| crystal | system | method | remark | result |
|---|---|---|---|---|
| W(110)/MgF2(110) | - | r²SCAN+rVV10 | - | film–substrate separation 2.19 Å |
| GaAs0.6875Sb0.3125/Al0.0625Ga0.9375As0.1875Sb0.8125 on InP(001) | - | HSE06 with spin–orbit coupling | - | CBO (Al0.0625Ga0.9375As0.1875Sb0.8125 − GaAs0.6875Sb0.3125) 0.381 eV; VBO (GaAs0.6875Sb0.3125 − Al0.0625Ga0.9375As0.1875Sb0.8125) -0.315 eV; theoretical Eg(GaAs0.6875Sb0.3125) 0.628 eV; theoretical Eg(Al0.0625Ga0.9375As0.1875Sb0.8125) 0.694 eV |
| P4/mbm Mo3B2(100) on 6H SiC(10-10) | - | r²SCAN+rVV10 | - | minimum atom–atom distance between film and substrate 1.60 Å; interface dipole -0.24 eV |
| Fm-3m DyH2(110) on Ia-3 Gd2O3(110) | - | r²SCAN+rVV10 with HSE06 band edges | this method failed a lab check: a barrier's change between two metals on one substrate; 4f levels left out | Schottky barrier Φn 0.91 eV; Schottky barrier Φp 4.48 eV |
| Cmce Ba5Sb4(001) on Pnma GaO2H(100) | - | r²SCAN+rVV10 with HSE06 band edges | - | VBO (Ba5Sb4 − GaO2H) 4.89 eV; CBO (Ba5Sb4 − GaO2H) 0.08 eV |
| a-Al2O3 covered by crystalline Ru, with 4.5 O/nm² at the interface | - | r2SCAN | a learned potential made the glass; this method failed its lab check | effective work function (EWF) 5.493 eV |
| Ru(0001) on Pd2Si(0001) (Fe2P structure) | - | r²SCAN+rVV10 | - | work of separation 3.67 J/m^2; work of adhesion (limited to the metal's work of cohesion) 3.67 J/m^2; contact angle (CA) 82 deg; film–substrate separation 1.90 Å |
| cubic Mg2Si(111) grown on orthorhombic Cu2MgSiSe4(010) | - | r²SCAN+rVV10 with HSE06 band edges | - | VBO (Mg2Si − Cu2MgSiSe4) 1.06 eV; CBO (Mg2Si − Cu2MgSiSe4) -0.52 eV |
| Fm-3m Ni(100) on Fd-3m Ge(100) | - | r²SCAN+rVV10 | this method failed a lab check: work of separation | work of separation 2.94 J/m^2 |
| Ni2In on AlGaN2(10-10) | - | r2SCAN | - | interfacial energy 1.45 J/m^2 |
| Fm-3m Co(100) on P42/mnm MgF2(100) | - | r²SCAN+rVV10 with HSE06 band edges | this method failed a lab check: a barrier's change between two metals on one substrate | Schottky barrier Φn 2.75 eV; Schottky barrier Φp 6.88 eV |
| Pm-3m YAg(110) on P212121 BaSiO3(001) | - | r²SCAN+rVV10 | this method failed a lab check: work of separation | work of separation 0.99 J/m^2 |
| Zr substituting for Co at the CoSi2(001)/Si(001) interface with a half monolayer of Co | 1.69×10¹⁴ per cm² | HSE06 | another sort of site lies lower; a lone dopant may differ; an idealized interface; the same calculation in r2SCAN failed its lab check | n-type Schottky barrier ΦBn 0.24 eV; φB,p 0.92 eV |
| rhombohedral Sb2TeSe2(0001) on a trigonal Mg3Sb2(10-11) substrate | - | r²SCAN+rVV10 | - | work of separation 0.36 J/m^2; minimum atom–atom distance between film and substrate 3.00 Å |
| fluorine interstitial at the interface between In0.5Al0.5As and the In0.5Ga0.5As(001) substrate | 0.72×10¹⁴ per cm² | r2SCAN | - | ΔE_seg (In0.5Ga0.5As bulk → interface) -0.61 eV; ΔE_seg (In0.5Al0.5As bulk → interface) -0.06 eV |
| hexagonal ZrNi3(10-11) on a tetragonal ZnCN2(110) substrate | - | r²SCAN+rVV10 with HSE06 band edges | this method failed a lab check: a barrier's change between two metals on one substrate | Schottky barrier Φn 2.39 eV; Schottky barrier Φp 2.53 eV |
| tetragonal NbP(101) on an orthorhombic Sr2PdO3(101) substrate | - | r²SCAN+rVV10 with HSE06 band edges | this method failed a lab check: a barrier's change between two metals on one substrate | Schottky barrier Φn 0.59 eV; Schottky barrier Φp 1.44 eV |
| Pd2B on AlGaSb2(001) | - | r2SCAN | - | interfacial energy 0.20 J/m^2 |
| VPd2 on a Ge(111) substrate | - | r²SCAN with HSE06 band edges | this method failed its lab check | Schottky barrier Φn 0.67 eV; Schottky barrier Φp -0.02 eV |
| a-SiO2 covered by Ir3Sr | - | r2SCAN | a learned potential made the glass | effective work function (EWF) 3.073 eV; electrode work function (WF) after interface cleavage 2.323 eV; rigid work of separation 1.490 J/m^2 |
| a-HfO2 covered by crystalline Mo, with 7 O/nm² at the interface | - | r2SCAN | a learned potential made the glass; this method failed its lab check | effective work function (EWF) 4.502 eV |
| Ni2Si on N-terminated diamond(111) | - | r2SCAN | - | interfacial energy 5.05 J/m^2 |
| a-HfO2 covered by largely disordered Ta3Ca, with 4.5 O/nm² at the interface | - | r2SCAN | a learned potential made the glass | electrode work function (WF) after interface cleavage 3.151 eV |
| AuSn on ZnO(0001) | - | r²SCAN with HSE06 band edges | this method failed its lab check | Schottky barrier Φn -0.09 eV; Schottky barrier Φp 2.59 eV |